Q: What does isotropic Eliashberg theory in PBEsol give for TaSeBr in #12?
A: The superconducting temperature by isotropic Eliashberg theory is 1.7 K.